First-principles data

titanium cobalt nickel silicide (Ti2Co2NiSi4) (P-3m1), (11-20) facet, thickness t = 5.7 Å | PBEsol | average DOS within approximately ±0.2 eV of the Fermi level: 0.626 states/eV per atom
rhodium bismuth sulfide (RhBiS2) (R-3m) | r2SCAN | length of lattice vector a: 3.537 Å | lattice parameter c: 24.15 Å
ordered YSe0.75S0.25 (Pm-3m), Va_S^{0}, cell size N_atoms = 32 | r2SCAN | average DOS within approximately ±0.4 eV of the Fermi level: 0.488 states/eV per atom
As2Ge3P (C2/m), O_i^{0}, cell size N_atoms = 36 | r2SCAN | calculated widest DOS gap near the Fermi level E_F: 0.846 eV | calculated energy gap between occupied and unoccupied states: 0.846 eV
strontium calcium zirconium oxide (Sr3CaZr4O12) (Pm) | DD-r²SCANH | absorption edge at α = 10 μm⁻¹: 6.611 eV | R(589 nm): 10.29 % | real refractive index (589 nm): 1.944 | absorption index k at 589 nm: 0.000 | real refractive index (193 nm): 2.544 | absorption index k at 193 nm: 0.057
yttrium scandium antimonide (YScSb2) (P-3m1), Va_Y^{0}, cell size N_atoms = 36 | LDA | average DOS within approximately ±0.4 eV of the Fermi level: 0.320 states/eV per atom
calcium scandium rhodium phosphide (Ca2ScRh7P3) (I-4m2), Va_P^{0} (5-fold site), cell size N_atoms = 26 | PBEsol | average DOS within approximately ±0.4 eV of the Fermi level: 0.664 states/eV per atom
CrRh5 intermetallic (P-62m), (10-10) facet, thickness t = 12.0 Å | PBEsol | work function: 4.6 eV